{"compound": "AgAsO₂", "space_group": "C2, monoclinic", "system": "(001) slab, 6.3 Å thin film", "method": "WC", "ionization potential (IP) [eV]": 5.15}
{"compound": "InSb (indium(III) antimonide)", "system": "(110) slab, 9.4 Å thin film", "method": "DFT (PBEsol)", "ionization potential (IP) [eV]": 4.49, "observed": "ionisation energy = 4.77 eV (single crystal, (110) face, 300 K, p-type, 5e14 cm-3, photoelectric emission)"}